DFT-PBEsol run on D019 lanthanum trialuminide (remark: doubtful) finished: density of states within about 0.2 eV of the Fermi level = 0.319 states/eV per atom
DFT-r2SCAN run on Sc5Ga3O12 in No. 146 finished: volume = 11 Å³/atom
DFT-PBE run on CsOs2O6 in No. 141, Sr at the Cs position, 1-in-4 replacement finished: lattice constant a = 7.226 Å, lattice constant c = 10.21 Å, mean distance from the doped site to its 6 nearest neighbours = 2.937 Å, change in volume per atom = -1.837 %
HSE06@PBE run on β-Ge3N4 in P63/m, (0001) surface, 6.2 Å film finished: electron affinity = 4.6 eV
PBE+D4 run on CuAg7Cd4 in No. 164 (remark: doubtful: it includes the strain energy of another functional's geometry) finished: energy of mixing from Cu2Cd and Ag2Cd in the P63/mmc structure = 4.728 meV/atom
BLYP run on ZrO2 (zirconium oxide), thin (100)-oriented layer, roughly 9 Å in thickness, outermost Zr sites occupied by Sn finished: ionization energy = 5.6 eV
DFT-PBE run on HInO2 in No. 31, (100) surface, 13.3 Å thin film finished: surface energy = 1.1 J/m2
DFT-PBE run on ordered Mg0.5Zn0.5O in No. 26, neutral H interstitial defect, periodic cell with 32 atoms finished: largest shift of a host atom = 0.745 Å